Simulation summary

Within HSE06 on r²SCAN+rVV10 geometries, a free-standing HfO2 slab (parent phase: monoclinic P21/c, orientation: (010), cation layers: 6) (under +1.5% biaxial strain, clean surfaces) (remark: not checked against measurements; the k-mesh can miss a band edge) is found to have an IP (average of both sides) of 8.95 eV, an electron affinity χ (two-surface average) of 3.51 eV and a calculated Eg (counting any surface states) of 5.45 eV. Within r²SCAN+rVV10, a free-standing Hf0.5Zr0.5O2 slab (parent phase: monoclinic P21/c, orientation: (-111), cation layers: 5) (1 HF adsorbed on each side of the slab per 44 Å² cell, alternating Hf and Zr cation planes) (remark: the same calculation in HSE06 missed its lab check; sensitive to the arrangement of H; the k-mesh can miss a band edge) is found to have an ionization energy from the bulk VBM at the surface with the higher vacuum level of 6.83 eV and a bulk-referenced IP of the surface with the lower vacuum energy of 6.75 eV. a slab model of the orthorhombic Pca21 ZrO2 (011) surface (free-standing, 6 cation layers) (polar along c, F⁻ addition (positive face) paired with O-to-F exchange (negative face), 1 of each per cell, in-plane area 38 Å²) was studied in HSE06 on r²SCAN+rVV10 geometries (remark: this method missed its lab check; the k-mesh can miss a band edge), where its bulk-referenced IP on the positive side of the polarization equals 9.30 eV and its bulk-referenced ionization potential of the negatively polarized surface equals 7.29 eV.